Crystal & Space group & Case & Theory & Result \\
\hline
Pb4SnSe5 & I4/mmm & (100) surface, 8.8 Å film & GGA-PBEsol & ionization energy 4.59 eV \\
W2Si3C5 & P3m1 & - & PET-MAD-S 1.6 (machine-learned potential) & elastic tensor component C44 85.95 GPa \\